| formula | symmetry | case | functional | calculated smallest direct gap [eV] |
|---|---|---|---|---|
| dimagnesium carbide | Fm$\bar{3}$m | +1% axial strain in the [111] direction | vdW-DF-cx | 1.158 |